r2SCAN run on InAlPSb (space group P3m1), (11-20) surface, 6.3 Å film finished: electron affinity = 4.37 eV
HSE06 run on delta-MoN (space group P6_3mc), Mo-site Re (ReMo) (site 1 of 2), 1 in 16 finished: substitution energy = 1.32 eV